Crystal  Symmetry  Theory  Hole mass (harmonic mean over directions) [m_e]
ordered SnSr0.5Ca0.5Ti2O6  #139  DFT-LDA  0.893